formula & case & functional & out-of-plane distance between the outermost atoms [Å] & avg. 1NN radial relaxation around the defect (+ outward, − inward) [Å] & max. displacement of host atoms [Å] \\
\hline
AcFBrI & neutral I-on-Br antisite in a sheet, 36-atom cell & DFT-HSE06 & 4.594 & -0.005 & 0.032 \\
YFBr₂ & neutral Br vacancy (V_Br) in a sheet, 36-atom supercell & DFT-HSE06 & 4.241 & 0.487 & 0.506 \\
HfTe₅ & neutral Te vacancy (V_Te) (site 2 of 5) in a sheet, 30-atom supercell & DFT-HSE06 & 4.356 & 0.009 & 1.016 \\
SiBiTe₃ & neutral antisite Si on the Bi sublattice (Si_Bi) in a sheet, 30-atom supercell & DFT-r2SCAN & 4.000 & -0.260 & 0.260 \\